DFT results

Formula  Symmetry  Case  Theory  Formation energy [eV/atom]  experimental value
mitrofanovite Pt3Te4  -  -  r²SCAN+rVV10  -0.41  -
CuCs3O4  I-42m  -  r2SCAN  -0.86  -
Ni3LaSi3  Pm-3n  -  r2SCAN  -0.42  -
Np2SbO2  I4/mmm  -  PBE  -2.08  -
Cs2PdF6  Fm-3m  -  PBE  -2.15  -
Fe3Na4SbO8  P43212  -  r²SCAN+U  -1.77  -
TiAuGa  P63/mmc  -  r2SCAN  -0.48  -
KNiF4  Cmcm  -  r²SCAN+U  -2.33  -
AuRbBr3  C2/m  nonmagnetic calculation  r²SCAN+rVV10  -0.96  -
2H-CdI2  P-3m1  -  r²SCAN+rVV10  -0.71  formation enthalpy -203 kJ/mol (CdI2 type)
CrMnAsO6  P-421m  -  r²SCAN+U  -1.83  -
NbTiTe4  P2/m  -  r²SCAN+rVV10  -0.66  -